We ran r²SCAN on double perovskite Sr2CuTeO6 and found that its mass density is 6.12 g/cm3 and its crystal binding energy relative to isolated atoms is 4.71 eV atom⁻¹.
When Li2NdSn (space group Fm-3m) is calculated with r²SCAN, the mass density is 5.58 g/cm3, the energy relative to the most stable decomposition products is 50 meV/atom and the total DOS at the Fermi energy is 0.31 per eV per atom.
We ran r²SCAN+rVV10 on CaTh2I6 (space group P-3m1) and found that its mass density is 6.19 g/cm3, its energy relative to the most stable decomposition products is 30 meV/atom and its crystal binding energy relative to isolated atoms is 4.00 eV atom⁻¹.
When RbAlF4 (space group P4/mbm) is calculated with r²SCAN, the mass density is 3.81 g/cm3 and the energy relative to the most stable decomposition products is -19 meV/atom.
We ran r²SCAN on Ba2Au(PO4)2 (space group C2/m) and found that its mass density is 5.05 g/cm3, its energy relative to the most stable decomposition products is 38 meV/atom and its crystal binding energy relative to isolated atoms is 5.38 eV atom⁻¹.
When BeH2 (space group I-42d) is calculated with GGA-PBE, the mass density is 0.74 g/cm3 and the crystal binding energy relative to isolated atoms is 2.81 eV atom⁻¹. As measured, BeH2 (amorphous) has a density of 0.65 g/cm³ (298 K).
We ran r²SCAN on Zr2MnFe3 (space group Pmna) and found that its mass density is 7.41 g/cm3, its energy relative to the most stable decomposition products is 8 meV/atom, its crystal binding energy relative to isolated atoms is 4.95 eV atom⁻¹ and its total DOS at the Fermi energy is 0.34 per eV per atom.
We ran r²SCAN on MgGaO(PO4) (space group C2/m) and found that its mass density is 3.60 g/cm3, its energy relative to the most stable decomposition products is 36 meV/atom and its crystal binding energy relative to isolated atoms is 5.29 eV atom⁻¹.
When Ag3BiS3 (space group R3c) is calculated with r²SCAN+D4, the mass density is 6.73 g/cm3 and the energy relative to the most stable decomposition products is 19 meV/atom.
We ran r²SCAN on Mo2FeBe3 (space group P6_3/mmc) and found that its mass density is 6.93 g/cm3, its energy relative to the most stable decomposition products is 65 meV/atom, its crystal binding energy relative to isolated atoms is 4.74 eV atom⁻¹ and its total DOS at the Fermi energy is 0.40 per eV per atom.
We ran r²SCAN+rVV10 on Ag2TeSe3 (space group P6_3cm) and found that its mass density is 6.76 g/cm3 and its crystal binding energy relative to isolated atoms is 2.86 eV atom⁻¹.
When SrSiS3 (space group P2_1/c) is calculated with r²SCAN+rVV10, the mass density is 2.62 g/cm3, the energy relative to the most stable decomposition products is 86 meV/atom and the crystal binding energy relative to isolated atoms is 4.63 eV atom⁻¹.